HISS gives the V_O-2H complex in a-InGaZnO with In:Ga:Zn = 2:1:1 (remark: a learned potential made the glass; not checked against measurements) a standard deviation over sites of the reaction energy per H for filling the vacancy from H₂ gas, charge state 0 empty and 0 filled, Fermi level at the CBM of 0.19 eV and a standard deviation over sites of the reaction energy per H for filling the vacancy from H₂ gas, charge state +2 empty and 0 filled, Fermi level at the CBM of 0.27 eV.
DFT (r2SCAN) predicts that V_O containing one H in amorphous In_4Ga_1Zn_1O_x (remark: a learned potential made the glass; not checked against measurements) has a standard deviation over sites of the reaction energy per H for filling the vacancy from H₂ gas, charge state 0 empty and +1 filled, Fermi level at the CBM of 0.24 eV and a standard deviation over sites of the reaction energy per H for filling the vacancy from H₂ gas, charge state +2 empty and +1 filled, Fermi level at the CBM of 0.46 eV.
DD-PBE0 gives an O vacancy that has trapped two H in amorphous InGaZnO₄ (remark: a learned potential made the glass; not checked against measurements) a standard deviation over sites of the reaction energy per H for filling the vacancy from H₂ gas, charge state 0 empty and 0 filled, Fermi level at the CBM of 0.18 eV and a standard deviation over sites of the reaction energy per H for filling the vacancy from H₂ gas, charge state +2 empty and 0 filled, Fermi level at the CBM of 0.23 eV.
DFT (r2SCAN) predicts that a V_O+2H complex in a-GaZnO (Ga:Zn = 1:1) (remark: a learned potential made the glass; not checked against measurements) has a standard deviation over sites of the reaction energy per H for filling the vacancy from H₂ gas, charge state 0 empty and 0 filled, Fermi level at the CBM of 0.26 eV and a standard deviation over sites of the reaction energy per H for filling the vacancy from H₂ gas, charge state +2 empty and 0 filled, Fermi level at the CBM of 0.28 eV.
DD-PBE0 predicts that an O vacancy with one H inside, in amorphous InGaO (cation ratio In:Ga = 3:1) (remark: a learned potential made the glass; not checked against measurements) has a standard deviation over sites of the reaction energy per H for filling the vacancy from H₂ gas, charge state 0 empty and +1 filled, Fermi level at the CBM of 0.22 eV and a standard deviation over sites of the reaction energy per H for filling the vacancy from H₂ gas, charge state +2 empty and +1 filled, Fermi level at the CBM of 0.49 eV.
HISS gives a V_O+2H complex in a-InZnO (In:Zn = 5:1) (remark: a learned potential made the glass; not checked against measurements) a standard deviation over sites of the reaction energy per H for filling the vacancy from H₂ gas, charge state +2 empty and 0 filled, Fermi level at the CBM of 0.24 eV and a standard deviation over sites of the reaction energy per H for filling the vacancy from H₂ gas, charge state 0 empty and 0 filled, Fermi level at the CBM of 0.62 eV.
DFT (r2SCAN) gives an O vacancy with one H inside, in amorphous InZnO (cation ratio In:Zn = 2:1) (remark: a learned potential made the glass; not checked against measurements) a standard deviation over sites of the reaction energy per H for filling the vacancy from H₂ gas, charge state 0 empty and +1 filled, Fermi level at the CBM of 0.45 eV and a standard deviation over sites of the reaction energy per H for filling the vacancy from H₂ gas, charge state +2 empty and +1 filled, Fermi level at the CBM of 0.51 eV.
hybrid DFT (HSE06) gives V_O containing one H in amorphous In_3Ga_1Zn_2O_x (remark: a learned potential made the glass; not checked against measurements) a standard deviation over sites of the reaction energy per H for filling the vacancy from H₂ gas, charge state 0 empty and +1 filled, Fermi level at the CBM of 0.47 eV and a standard deviation over sites of the reaction energy per H for filling the vacancy from H₂ gas, charge state +2 empty and +1 filled, Fermi level at the CBM of 0.47 eV.
HISS gives a V_O+2H complex in a-InZnO (In:Zn = 1:5) (remark: a learned potential made the glass; not checked against measurements) a standard deviation over sites of the reaction energy per H for filling the vacancy from H₂ gas, charge state 0 empty and 0 filled, Fermi level at the CBM of 0.18 eV and a standard deviation over sites of the reaction energy per H for filling the vacancy from H₂ gas, charge state +2 empty and 0 filled, Fermi level at the CBM of 0.20 eV.
DFT (r2SCAN) gives an O vacancy holding one H in amorphous In-Zn oxide (In:Zn = 1:3) (remark: a learned potential made the glass; not checked against measurements) a standard deviation over sites of the reaction energy per H for filling the vacancy from H₂ gas, charge state 0 empty and +1 filled, Fermi level at the CBM of 0.28 eV and a standard deviation over sites of the reaction energy per H for filling the vacancy from H₂ gas, charge state +2 empty and +1 filled, Fermi level at the CBM of 0.38 eV.
DFT (r2SCAN) gives V_O containing one H in amorphous In_10Ga_1Zn_1O_x (remark: a learned potential made the glass; not checked against measurements) a standard deviation over sites of the reaction energy per H for filling the vacancy from H₂ gas, charge state 0 empty and +1 filled, Fermi level at the CBM of 0.30 eV and a standard deviation over sites of the reaction energy per H for filling the vacancy from H₂ gas, charge state +2 empty and +1 filled, Fermi level at the CBM of 0.35 eV.